Simulation summary

We ran PET-OMat-S (machine-learned potential) on A15 elemental iron and found that its min. optical phonon freq. at Γ (imag. as negative) is 149.7 cm⁻¹. We ran HSE06 hybrid DFT on TiIrBi (F-43m) and found that its min. optical phonon freq. at Γ (imag. as negative) is 170.2 cm⁻¹. When the indium yttrium telluride InYTe2 (No. 160) (lattice fixed to that of InBiTe2) is calculated with r2SCAN meta-GGA, the min. optical phonon freq. at Γ (imag. as negative) is 41.25 cm⁻¹. We ran r2SCAN+D3(BJ) on LiH4WNS4 (I-4) and found that its min. optical phonon freq. at Γ (imag. as negative) is -171.5 cm⁻¹. We ran DFT (PBEsol) on gold tribromide (AuBr3) (No. 166) and found that its min. optical phonon freq. at Γ (imag. as negative) is -50.40 cm⁻¹. We ran DFT (PBEsol) on As2Ga5N2Sb (No. 160) (ε_biax = +2% in the (0001) plane, all other strains zero) (remark: doubtful: differences from other cells or methods may come from unequal k-meshes, smearings or other settings) and found that its min. optical phonon freq. at Γ (imag. as negative) is 36.87 cm⁻¹. When the cesium gold silver arsenide Cs4AuAgAs2 (No. 12) is calculated with DFT (PBEsol), the min. optical phonon freq. at Γ (imag. as negative) is 36.33 cm⁻¹. When V3Ru intermetallic (No. 71) is calculated with SevenNet-l3i5 (machine-learned potential), the min. optical phonon freq. at Γ (imag. as negative) is 100.6 cm⁻¹. We ran DFT (PBEsol) on the titanium tungsten carbide TiW2C2 (No. 71) (lattice fixed to that of TiNb2C2) and found that its min. optical phonon freq. at Γ (imag. as negative) is 140.5 cm⁻¹. When HfMo2Se5Te (No. 8) is calculated with rVV10, the min. optical phonon freq. at Γ (imag. as negative) is 51.46 cm⁻¹. We ran HSE06 hybrid DFT on MgVO3 (Cmcm) and found that its min. optical phonon freq. at Γ (imag. as negative) is 100.7 cm⁻¹. When NiSi2 (Fm-3m) (+3% uniaxial strain along [110], other dimensions held) is calculated with MACE-MPA-0 (machine-learned potential), the min. optical phonon freq. at Γ (imag. as negative) is 238.0 cm⁻¹. We ran r2SCAN+D4 on the lithium calcium silver bromide LiCa2AgBr6 (No. 146) (lattice fixed to that of LiCa2AgCl6) and found that its min. optical phonon freq. at Γ (imag. as negative) is 49.67 cm⁻¹, its relative permittivity εr (electronic contribution, averaged over directions) is 3.717, its long-wavelength refractive index n∞ averaged over polarisation directions is 1.928 and its ne − no is -0.003. We ran DFT (PBEsol) on Al3As3B2P2 (No. 160) and found that its min. optical phonon freq. at Γ (imag. as negative) is 54.55 cm⁻¹, its lattice thermal conductivity (κxx + κyy + κzz)/3 at room temperature is 19.52 W/m-K, its in-plane (⊥ c) lattice thermal conductivity at room temperature is 23.30 W/m-K and its mean phonon thermal conductivity κph at room temperature, excluding phonon-isotope scattering is 19.63 W/m-K. When MnNiAl intermetallic (No. 129) is calculated with PET-OMat-S (machine-learned potential), the min. optical phonon freq. at Γ (imag. as negative) is 149.6 cm⁻¹. When La2YNi2 intermetallic (No. 65) is calculated with DFT (PBEsol), the min. optical phonon freq. at Γ (imag. as negative) is 68.62 cm⁻¹, the λep is 0.428 and the electron mean free path at room temperature is 3.888 nm.